Computed values

## clean m-ZrO2(-111), C atom (bonded to 2 H and 2 C) of intact adsorbed EtCOOH, adsorbed at an areal density of 0.75/nm²
r²SCAN on r²SCAN+rVV10 geometries results
remark: at best metastable, as a reacted form is lower; a bond of the surface opens
Bader charge of C (ground state): 0.03 e
Bader charge of C (with the core hole, counting its charge): -1.06 e
adsorbate's gain of Bader electrons with the core hole (which overstates the charge transfer): 0.22

## pristine MgO (100) facet, C atom (bonded to O and 2 C) of intact adsorbed hexafluoroacetylacetone (enol), adsorbed at an areal density of 0.71/nm²
HSE06 ΔSCF on r²SCAN+rVV10 geometries results
remark: not checked against measurements; at best metastable, as a reacted form is lower; a bond of the surface opens; less sure, as electrons probably drifted into a level that the hole pulls down
core-level C 1s binding-energy shift (relative to C bonded to O and 2 C in gaseous Hhfac, 1.31, 1.36 and 1.52 Å from its heavy neighbours): -3.02 eV

## the aqueous cleavage of the Ge-H bond of Ge(GeH3)3-H (a cluster model of germanium) by F⁻ with NH4⁺, 3 further explicit waters, etchant at 1 mol/L, its parts already together, direct path with no adduct
ωB97M-V/SMD//B3LYP-D4 results
remark: this method missed its lab check; the change with temperature is unreliable; ωB97M-V's barriers for Ge and SiGe are far above those from measured etch rates
Gibbs energy barrier at 80 °C (largest rise from the reactants or any minimum reached first): 159.5 kJ/mol
log10 of the Eyring rate per bond in s⁻¹ (80 °C, 1 mol/L of preassociated etchant): -10.7

## reaction Hf(NH2)CpCl* → Hf(HCl)Cp(NH)* on Hf/N-terminated HfN(100)
r²SCAN+rVV10//rev-vdW-DF2 results
remark: this method puts whole depositions too far uphill
reaction energy (each species adsorbed separately): 3.38 eV

## reaction Ru(C2H5)Cp(CO)2* → Ru(C2H5)Cp(CO)* + CO* on Ru(10-11)
r²SCAN+rVV10//rev-vdW-DF2 results
remark: this method puts whole depositions too far uphill; a bond is so stretched that an adsorbate may be little more than its pieces
reaction energy (each species adsorbed separately): -1.30 eV

## α-cristobalite SiO2(101) surface with 4.9 single silanol groups per nm², band of the antisymmetric C-H stretch of CH3 bonded to N (the higher in wavenumber of 2 such; 3 modes per cell) at the reacting site after the step O-SiMe3* + ZrCp(NMe2)3 → O-Zr(C5H5)(NMe2)2* + SiMe3(NMe2) (earlier: SiMe3(NMe2) binds at O-H and loses NMe2 as HNMe2), lateral cell size 1.6 nm²
r²SCAN+rVV10 results
remark: not checked against measurements; the product may have lower forms
infrared intensity (per cell, field normal to the surface): 5.2 km/mol

## molybdenum phosphide (P-6m2, #187), rhodium diffusion via vacancies, replacing phosphorus, with a phosphorus-site vacancy as its partner
RPBE on r²SCAN geometries results
remark: the same calculation in r2SCAN missed its lab check; an upper bound
activation energy of diffusion at a fixed vacancy concentration: 1.43 eV

## α-alumina (R-3c, #167), Tc_Al, lowest formation energy configuration for each q
DFT (r2SCAN) results
remark: the supercell may bias an open shell's anisotropy; not checked against measurements
lowest principal value of the elastic dipole (positive if it expands the crystal) (charge -1, Fermi level at the valence band top): 9.8 eV
middle principal value of the elastic dipole (positive if it expands the crystal) (charge -1, Fermi level at the valence band top): 18.3 eV
highest principal value of the elastic dipole (positive if it expands the crystal) (charge -1, Fermi level at the valence band top): 18.3 eV

## otherwise clean Ge(001)-2×1 with in-plane strain ε∥ = −3.0%, reaction SiH2* → SiH* + H* (decomposition of an adsorbed fragment; the group's H moves to a surface Ge atom that is bonded to its site) bridging neighbouring atoms of two dimers in one row (Ge and Ge), 2.41 nm² slab cell
HSE06-D3(BJ)//r²SCAN+rVV10 results
remark: not checked against measurements
reaction energy (to the product, at the best site found): -0.16 eV

## cobalt (P6_3/mmc, #194), cleavage along a (0001) plane doped with Au at Co sites, Au coverage 4.78 atoms nm⁻² or 1 per 4 primitive 1×1 cells, no net cell charge, cleavage through a 1.98 Å interlayer gap
RPBE on rescaled PBEsol geometries results
remark: not checked against measurements
change in the rigid work of separation per Au atom (from the pure crystal's): -0.93 eV
peak traction (in rigid separation, estimated at PBEsol's peak opening): 25.2 GPa
relative change in the peak traction (from the pure crystal's, estimated at PBEsol's peak opening): -12.9 %

## bixbyite indium oxide (Ia-3, #206), (Mg_In + Mg_In) complex, lowest formation energy configuration for each q
hybrid DFT (HSE06) results
remark: not checked against measurements
change in formation energy at a hydrostatic volume change of -1.5% (charge 0): -125 meV
change in formation energy at a hydrostatic volume change of +1.5% (charge 0): 109 meV
change in formation energy at -2% biaxial strain in the (001) plane in the most favourable orientation (charge 0): -354 meV
change in formation energy at +2% biaxial strain in the (001) plane in the most favourable orientation (charge 0): 44 meV
change in formation energy at -1% strain under uniaxial stress along [110] in the most favourable orientation (charge 0): -89 meV
change in formation energy at +1% strain under uniaxial stress along [110] in the most favourable orientation (charge 0): 5 meV

## single arsenic vacancy near the interface of fully strained In0.5Ga0.5As on (001)-oriented InP, 9.6 Å into In0.5Ga0.5As from interface 2, local environment 2 Ga + 2 In
hybrid DFT (HSE06) results
remark: one site in one model; one charge is only metastable; not converged with the cell's size; this method missed its lab check
transition level above valence band of In0.5Ga0.5As (+1/-1): 0.73 eV
transition level below conduction band of In0.5Ga0.5As (+1/-1): -0.22 eV
transition level above valence band of InP (+1/-1): 1.20 eV
transition level below conduction band of InP (+1/-1): 0.12 eV
transition level above valence band of In0.5Ga0.5As (0/-1): 0.69 eV
transition level below conduction band of In0.5Ga0.5As (0/-1): -0.17 eV

## OH-saturated 4H-SiC(0001), each outermost Si carrying one OH, ordered monolayer of the aminosilane C15H33NSi (O-H* + R-SiMe2(NMe2) → O-SiMe2R* + HNMe2, R = undec-10-enyl), 3.05 molecules/nm², 1 per cell
BEEF-vdW on rev-vdW-DF2 geometries results
remark: not checked against measurements; on the hexagonally stacked one of this polytype's two terraces; the reference surface relaxed to a lower form
reaction energy per molecule (from the uncoated surface and the gas, negative if favourable): -0.50 eV

## BP on MoSSe (Se-Mo-S from the bottom) in AbA Ac stacking, sites labeled bottom to top, uppercase for anions and lowercase for cations, strained to the same lattice parameter
optB86b-vdW results
remark: not checked against measurements; sensitive to the choice of valence shells
energy relative to AbA Ba stacking: 26.57 meV per unit cell
interlayer spacing between the facing atomic planes: 3.637 Å

## HfZrO4 (P-1), interstitial Pd, an ordered alloy, with the pure elements as reservoirs
rev-vdW-DF2 with HSE06 band edges results
remark: a lower state may be missing; not checked against measurements
formation energy with Fermi level in mid gap: 3.54 eV
most stable charge with Fermi level in mid gap: 2 e

## rutile TiO2 supercell (16 formula units) with 1 Zn substituting for Ti and 2 F for O, T = 0 K, single domain, strain fixed at the zero-stress geometry, most favorable configuration found, SG Cm, ideal rutile cell axes, a ≤ b
DFT-PBEsol results
remark: the same calculation in r2SCAN+rVV10 missed its lab check; functionals disagree on whether it's polar; seems to include a switch that may be irreversible; the cell is polar, so this may be a frozen ferroelectric's response; undoped rutile TiO2 comes out much too soft
permittivity between fields of ±1 MV/cm (along c): 296
polarization induced by 1 MV/cm (along c, in the stiffer sense): 18.01 μC/cm²
energy density stored at 1 MV/cm (along c, in the stiffer sense): 7.70 J/cm³
polarization induced by 1 MV/cm (along c, in the softer sense): 34.25 μC/cm²
energy density stored at 1 MV/cm (along c, in the softer sense): 7.70 J/cm³